Computed values

| Formula | System | Functional | Remark | Result |
|---|---|---|---|---|
| CH3CH2I adsorbed on Rh(111) precovered with 3.0 CH2CHCH2 per nm² | 1.01 nm² cell | rev-vdW-DF2 | - | sum of net atomic Bader charges over the adsorbate 0.11 e; adsorption-induced work function change -0.40 eV; top harmonic vibrational frequency of the adsorbed species 3065 1/cm |
| NH₂ adsorbed on the MeCp-precovered Ir(211) surface (1.6 MeCp/nm²) | cell cross-section 1.82 nm^2 | rev-vdW-DF2 | - | sum of net atomic Bader charges over the adsorbate -0.26 e; adsorption-induced work function change -0.21 eV; top harmonic vibrational frequency of the adsorbed species 3447 1/cm |
| MoOCl₄ on Si-terminated tetragonal MoSi₂(112) with 5.6 preadsorbed I atoms per nm² | cell cross-section 1.24 nm^2 | rev-vdW-DF2 | the surface itself rearranges; the layer rearranges into a higher form than its reference, and a lower one may exist; the search may have missed a lower arrangement of the layer | sum of net atomic Bader charges over the adsorbate -1.47 e; adsorption-induced work function change 0.23 eV; top harmonic vibrational frequency of the adsorbed species 702 1/cm |
| Hf(CH3)2Cp adsorbed on Hf/N-terminated HfN(100) | - | rev-vdW-DF2 | - | sum of net atomic Bader charges over the adsorbate -0.36 e; adsorbate-induced work function change, one adsorbate per 1.03 nm² -0.08 eV; top harmonic vibrational frequency of the adsorbed species 3142 1/cm |